Calculated properties

(010) cotunnite-type calcium fluoride surface, 5.3 Å thick
functional: r2SCAN meta-GGA
calculated VBM–CBM gap: 7.7 eV
experimental value: bulk CaF2 (Fm-3m): band gap = 11.8 eV

Sb2Te3 (antimony telluride) (R-3m), ultrathin sheet, 2L
functional: DFT-LDA
average electron effective mass: 0.08 mₑ

Na3VO4 (sodium orthovanadate) (I-42m), (100) surface, 12.5 Å thick
functional: DFT (PBEsol)
ionization potential: 5.4 eV

ordered Si0.5Sn0.5 (P3m1), substitutional antimony on the tin site (site 1 of 3), on 1 of 12 sublattice sites
functional: DFT (PBE)
lattice constant a: 4.276 Å
lattice parameter c: 10.61 Å
average of the 4 shortest interatomic distances from the doping site: 2.668 Å
atomic volume change ΔΩ/Ω0: 0.484 %